First-principles data

Li5Fe3F12 (P1) by r2SCAN+U (remark: the magnetic order is undecided) -> net moment 0.1 μB/atom
Ca6Ni8Zn15 (Fm-3m) by r2SCAN -> net moment 0.0 μB/atom
Cu2OHF3 (Pc) by r2SCANh -> net moment 0.0 μB/atom
Ta3CrO6 (P63/mcm) by PBE -> net moment 0.0 μB/atom
Li5HF6 (C2) by HSE06 -> net moment 0.0 μB/atom
LiYPb2 (P4/nmm) by r2SCAN -> net moment 0.0 μB/atom
PaTiAs (P4/nmm) by r2SCAN (remark: the magnetic order is undecided) -> net moment 0.4 μB/atom
CoTi3B2 (Pmm2) by r2SCAN -> net moment 0.1 μB/atom
WNbI2Cl4 (P-1) by r2SCAN+U+rVV10 -> net moment 0.0 μB/atom
SnKAs (R3m) by HSEsol -> net moment 0.0 μB/atom
ZnLu2GeO6 (P21/c) by r2SCAN -> net moment 0.0 μB/atom
Al8W4Sc (I4/mmm) by r2SCAN -> net moment 0.0 μB/atom
MoCsBr3 (C2/c) by r2SCAN+U+rVV10 -> net moment 0.0 μB/atom
In2CaP2 (R-3m) by r2SCAN -> net moment 0.0 μB/atom
PbTe2F10 (P-4m2) by r2SCAN -> net moment 0.0 μB/atom
SrBeO4H4 (P21) by r2SCAN -> net moment 0.0 μB/atom
Al4NiLa (Cmcm) by PBE -> net moment 0.0 μB/atom
CrVO5 (P4/nmm) by r2SCAN+U -> net moment 0.0 μB/atom
KMn2PTe (I4mm) by r2SCAN+rVV10 -> net moment 0.0 μB/atom
fergusonite YNbO4 (C2/c) by r2SCAN+U -> net moment 0.0 μB/atom
AlO2H (R3m) by r2SCAN+rVV10 -> net moment 0.0 μB/atom
Cr2MgK4F11 (C2/c) by r2SCAN+U -> net moment 0.0 μB/atom
BeHF (C2/m) by r2SCAN+rVV10 -> net moment 0.0 μB/atom
CsLiO (P21/m) by r2SCAN+rVV10 -> net moment 0.0 μB/atom